First-principles data

Task: estimate the DFT-PBEsol result for FrAg2CuS2 [C2/m].
Answer: hole mass (harmonic mean over directions) 0.604 m_e